Computed values

crystal  symmetry  theory  remark  maximum zone-center phonon frequency (no LO-TO splitting) [1/cm]
Hg₄ZnS₂Te₃  R3m  Stillinger-Weber (force field)  without LO-TO splitting  330
SrMg₅As₄  P3̄m1  r2SCAN  without LO-TO splitting  292